Simulation summary

Task: estimate the DD-PBE0 on HSE06 geometries result for Ba on Hf's site next to interstitial Li in monoclinic HfO2 (space group P21/c) (charge 0, spin 1/2, about C1 symmetry, nucleus: Ba with 8 O at 2.37 to 3.21 Å, part of the defect, 4.41 Å from the atom with the most spin) (remark: this charge is never the stable one; the isotropic part lacks core polarization).
Answer: isotropic ¹³⁷Ba hyperfine coupling a 48.0 MHz and anisotropic ¹³⁷Ba hyperfine parameter b (A∥ = a + 2b) 17.2 MHz